Simulation summary

1. reaction Ru(C2H5)Cp(CO)2* → Ru(C2H5)Cp(CO)* + CO* on Ru(0001) precovered with 7.5 CO per nm², surface cell area 1.59 nm²: optB88-vdW//rev-vdW-DF2 (remark: the same calculation in rev-vdW-DF2 missed its lab check on clean surfaces' barriers) intrinsic activation energy of the surface step, from the adsorbed reactant 0.37 eV, apparent activation energy relative to the gas-phase reactant -1.92 eV, change in apparent activation energy relative to the clean surface, both measured from the gas phase 0.67 eV